First-principles data

We ran transition-state theory on HSE06-D3(BJ)//r2SCAN+rVV10 on the reaction O-H* + MoO2Cl2 → O-MoO2Cl* + HCl at a full inhibitor layer of butanethiol (bound by BuSH + OH* → C4H9S* + H2O; 2.7 per nm²) on amorphous TiO2 surface bearing 4.1 OH groups per nm² (1.46 nm² cell, gas at 10 Pa) (remark: not checked against measurements; an unconfirmed saddle; one patch of a glass that a learned potential made; with estimated vibrations) and found that its Arrhenius Ea of the reaction from the adsorbed state at 400 °C is 0.70 eV, its log k (base 10, k in s⁻¹) for the surface reaction from the adsorbed state at 400 °C is 8.0, its log10 of the backward rate constant (s⁻¹) at 400 °C is 12.7 and its lg of the reactive collision probability at the surface at 400 °C is 0.0.

We ran transition-state theory on r2SCAN+rVV10 on the reaction N-H* + Hf(NMe2)4 → N-Hf(NMe2)3* + HNMe2 (Hf(NMe2)4 = tetrakis(dimethylamido)hafnium) at a full inhibitor layer of butanoic acid (bound by nPrCOOH + NH2* → C4H7O2* + NH3; 4.3 per nm²), less one molecule per cell, on amorphous Si3N4 with 4.3×10¹⁴ cm⁻² NH2 and 4.3×10¹⁴ cm⁻² NH (1.16 nm² cell, gas at 10 Pa) (remark: not checked against measurements; an unconfirmed saddle; its edge-sharing tetrahedra may be unusually reactive; one patch of a glass that a learned potential made; the slab has a lower form; with estimated vibrations) and found that its Arrhenius Ea of the reaction from the adsorbed state at 250 °C is 1.85 eV, its log₁₀ of the Arrhenius prefactor for the surface reaction starting from the adsorbed state, in s⁻¹, at 250 °C is 8.6, its log k (base 10, k in s⁻¹) for the surface reaction from the adsorbed state at 250 °C is -9.2 and its lg of the reactive collision probability at the surface at 250 °C is -21.9.

When the reaction O-H* + Hf(OtBu)4 → O-Hf(OtBu)3* + tBuOH (Hf(OtBu)4 = tetrakis(tert-butoxo)hafnium) on amorphous Al2O3 with 7.2 OH per nm² (2.22 nm² cell, gas at 10 Pa) is calculated with transition-state theory on r2SCAN+rVV10 (remark: this method missed its lab check on sticking probabilities; an approximate top, which may be no true saddle; includes a surface proton's move; one patch of a glass that a learned potential made; other bonds change too; the slab has a lower form), the Arrhenius Ea of the reaction from the adsorbed state at 250 °C is 0.21 eV, the log₁₀ of the Arrhenius prefactor for the surface reaction starting from the adsorbed state, in s⁻¹, at 250 °C is 12.3 and the log k (base 10, k in s⁻¹) for the surface reaction from the adsorbed state at 250 °C is 10.2.

When the reaction O-H* + HfCp(NMe2)3 → O-Hf(C5H5)(NMe2)2* + HNMe2 (HfCp(NMe2)3 = (cyclopentadienyl)tris(dimethylamido)hafnium) at a full inhibitor layer of methanethiol (bound by MeSH + OH* → CH3S* + H2O; 3.3 per nm²), less one molecule per cell, on amorphous HfO2 surface bearing 6.7 OH groups per nm² (1.19 nm² cell, gas at 10 Pa) is calculated with transition-state theory on rev-vdW-DF2//r2SCAN+rVV10 (remark: not checked against measurements; one patch of a glass that a learned potential made; with estimated vibrations), the Arrhenius Ea of the reaction from the adsorbed state at 250 °C is 0.48 eV, the log k (base 10, k in s⁻¹) for the surface reaction from the adsorbed state at 250 °C is 5.8 and the lg of the reactive collision probability at the surface at 250 °C is -4.4.

We ran transition-state theory on optB88-vdW//r2SCAN+rVV10 on the reaction MoCl5 → MoCl4* + Cl* on disordered RuO2 layer on Ru(0001), with 3.8 OH per nm² (a model of ruthenium's native oxide) (1.57 nm² cell, gas at 10 Pa) (remark: r2SCAN+rVV10 missed its lab check on sticking probabilities; a lower path may exist; includes a change of the surface's moments; includes a rearrangement of the surface; its electronic state is in doubt; one patch of a glass that a learned potential made; other bonds change too) and found that its Arrhenius Ea of the reaction from the adsorbed state at 250 °C is 0.37 eV, its log k (base 10, k in s⁻¹) for the surface reaction from the adsorbed state at 250 °C is 8.7 and its log10(r_fwd / s⁻¹) per site at 250 °C, reverse reaction neglected is 4.1.

We ran transition-state theory on r2SCAN+rVV10 on the reaction Ta(NMe2)5 → Ta(NMe2)4* + NMe2* (Ta(NMe2)5 = pentakis(dimethylamido)tantalum) at a full inhibitor layer of acetic acid (bound by AcOH → C2H3O2* + ½ H2; 7.4 per nm²), less one molecule per cell, on pristine W(110) (1.48 nm² cell, gas at 10 Pa) (remark: not checked against measurements; from a constrained structure, not a true saddle; the inhibitors move aside, over an unknown barrier; with estimated vibrations) and found that its Arrhenius Ea of the reaction from the adsorbed state at 250 °C is 6.71 eV, its log₁₀ of the Arrhenius prefactor for the surface reaction starting from the adsorbed state, in s⁻¹, at 250 °C is 9.6, its log k (base 10, k in s⁻¹) for the surface reaction from the adsorbed state at 250 °C is -55.1 and its lg of the reactive collision probability at the surface at 250 °C is -70.0.

We ran transition-state theory on HSE06-D3(BJ)//r2SCAN+rVV10 on the reaction OMe* + BuSH → SBu* + MeOH (BuSH = butanethiol) on SiO2(101) (α-cristobalite, OCH3 coverage 4.9 nm⁻²) (1.63 nm² cell, gas at 10 Pa) (remark: r2SCAN+rVV10 missed its lab check on sticking probabilities) and found that its Arrhenius Ea of the reaction from the adsorbed state at 250 °C is 1.94 eV, its log k (base 10, k in s⁻¹) for the surface reaction from the adsorbed state at 250 °C is -7.5, its log10 of the backward rate constant (s⁻¹) at 250 °C is -3.3 and its lg of the reactive collision probability at the surface at 250 °C is -20.8.

When the reaction N-H* + Mo(NMe2)4 → N-Mo(NMe2)3* + HNMe2 (Mo(NMe2)4 = tetrakis(dimethylamido)molybdenum) on AlN(0001), with NH2 on three in four of the top Al atoms and NH3 on the rest (1.00 nm² cell, gas at 10 Pa) is calculated with transition-state theory on rev-vdW-DF2//r2SCAN+rVV10 (remark: this method missed its lab check on sticking probabilities; a lower path may exist; crowded by its periodic images; its electronic state is in doubt; the polar slab has an unscreened field), the Arrhenius Ea of the reaction from the adsorbed state at 250 °C is 1.71 eV, the log k (base 10, k in s⁻¹) for the surface reaction from the adsorbed state at 250 °C is -7.5 and the lg of the reactive collision probability at the surface at 250 °C is -20.4.

When the reaction H2 → H* + H* on Ru(0001) with 1 ML of H in fcc hollow sites (1.01 nm² cell, gas at 10 Pa) is calculated with transition-state theory on rev-vdW-DF2//r2SCAN+rVV10 (remark: r2SCAN+rVV10 missed its lab check on barriers), the Arrhenius Ea of the reaction from the adsorbed state at 250 °C is 0.77 eV, the log k (base 10, k in s⁻¹) for the surface reaction from the adsorbed state at 250 °C is 1.7 and the lg of the reactive collision probability at the surface at 250 °C is -10.1.

We ran transition-state theory on optB88-vdW//r2SCAN+rVV10 on the reaction O-H* + Ru(tmm)(CO)3 → O-Ru(CO)3(tmm·H)* (Ru(tmm)(CO)3 = tricarbonyl(trimethylenemethane)ruthenium) at a full inhibitor layer of ethanol (bound by EtOH + OH* → C2H5O* + H2O; 4.7 per nm²), less one molecule per cell, on amorphous Ta2O5 surface bearing 4.7 OH groups per nm² (1.27 nm² cell, gas at 10 Pa) (remark: not checked against measurements; one patch of a glass that a learned potential made; the slab has a lower form; with estimated vibrations) and found that its Arrhenius Ea of the reaction from the adsorbed state at 250 °C is 1.15 eV, its log k (base 10, k in s⁻¹) for the surface reaction from the adsorbed state at 250 °C is 1.2, its log10 of the backward rate constant (s⁻¹) at 250 °C is 0.5 and its log10(r_fwd / s⁻¹) per site at 250 °C, reverse reaction neglected is -5.5.

When the reaction O-H* + Ru(acac)3 → O-Ru(acac)2* + Hacac (Ru(acac)3 = tris(acetylacetonato)ruthenium) on amorphous WO3 with 4.1 OH per nm² (a model of tungsten's native oxide) (1.46 nm² cell, gas at 10 Pa) is calculated with transition-state theory on optB88-vdW//r2SCAN+rVV10 (remark: r2SCAN+rVV10 missed its lab check on sticking probabilities; a higher saddle may lie on the way; an unconfirmed saddle; one patch of a glass that a learned potential made), the Arrhenius Ea of the reaction from the adsorbed state at 250 °C is 0.83 eV, the log k (base 10, k in s⁻¹) for the surface reaction from the adsorbed state at 250 °C is 4.2 and the lg of the reactive collision probability at the surface at 250 °C is -0.1.

When the reaction Ru(EtCp)2 → C14H17Ru* + H* (by C-H scission; Ru(EtCp)2 = bis(ethylcyclopentadienyl)ruthenium) at a full inhibitor layer of HCOOH (bound by HCOOH → CHO2* + ½ H2; 6.7 per nm²), less one molecule per cell, on bare Cu(111) (1.48 nm² cell, gas at 10 Pa) is calculated with transition-state theory on r2SCAN+rVV10 (remark: not checked against measurements; an unconfirmed saddle; with estimated vibrations), the Arrhenius Ea of the reaction from the adsorbed state at 250 °C is 1.53 eV, the log₁₀ of the Arrhenius prefactor for the surface reaction starting from the adsorbed state, in s⁻¹, at 250 °C is 13.9, the log k (base 10, k in s⁻¹) for the surface reaction from the adsorbed state at 250 °C is -0.9, the log10 of the backward rate constant (s⁻¹) at 250 °C is 9.6 and the lg of the reactive collision probability at the surface at 250 °C is -10.9.

We ran transition-state theory on rev-vdW-DF2//r2SCAN+rVV10 on the reaction O-H* + MoCl5 → O-MoCl4* + HCl at a full inhibitor layer of (dimethylamino)trimethylsilane (bound by SiMe3(NMe2) + H* → SiC3H9* + C2H7N; 3.0 per nm²), less one molecule per cell, on hydroxylated monoclinic ZrO2(-111), with 4.5 bridging OH per nm² (1.33 nm² cell, gas at 10 Pa) (remark: not checked against measurements; from a constrained structure, not a true saddle; with estimated vibrations) and found that its Arrhenius Ea of the reaction from the adsorbed state at 400 °C is 0.41 eV, its log k (base 10, k in s⁻¹) for the surface reaction from the adsorbed state at 400 °C is 10.5, its log10 of the backward rate constant (s⁻¹) at 400 °C is 10.4 and its lg of the reactive collision probability at the surface at 400 °C is 0.0.

We ran transition-state theory on rev-vdW-DF2//r2SCAN+rVV10 on the reaction Si(nPr)(OMe)3 → Si(nPr)(OMe)2* + OMe* (Si(nPr)(OMe)3 = trimethoxy(propyl)silane) on amorphous MoO3, OH coverage 4.1 nm⁻² (native MoOx model) (1.46 nm² cell, gas at 10 Pa) (remark: this method missed its lab check on sticking probabilities; from a constrained structure, not a true saddle; one patch of a glass that a learned potential made; with estimated vibrations) and found that its Arrhenius Ea of the reaction from the adsorbed state at 250 °C is 0.66 eV, its log k (base 10, k in s⁻¹) for the surface reaction from the adsorbed state at 250 °C is 5.5, its log10 of the backward rate constant (s⁻¹) at 250 °C is 3.7 and its log10(r_fwd / s⁻¹) per site at 250 °C, reverse reaction neglected is -1.4.

We ran transition-state theory on rev-vdW-DF2//r2SCAN+rVV10 on the reaction SiMe3(NMe2) → C5H14NSi* + H* (by C-H scission; SiMe3(NMe2) = (dimethylamino)trimethylsilane) on clean (010) surface of orthorhombic NiSi (Pnma, b < a and b < c) (1.13 nm² cell, gas at 10 Pa) (remark: this method missed its lab check on sticking probabilities; the slab has a lower form; with estimated vibrations) and found that its Arrhenius Ea of the reaction from the adsorbed state at 250 °C is 0.94 eV, its log k (base 10, k in s⁻¹) for the surface reaction from the adsorbed state at 250 °C is 3.3, its log10 of the backward rate constant (s⁻¹) at 250 °C is 7.1 and its lg of the reactive collision probability at the surface at 250 °C is -4.5.